When Si: the Si(001) surface with 3 F added, structure 4ed240 is calculated with PBEsol, the ΔE vs. initial structure is -1.38 eV.